Computed values

Within r2SCAN-L, Nb2Au (C2/m) is found to have a density of states within about 0.2 eV of the Fermi level of 0.917 states/eV per atom.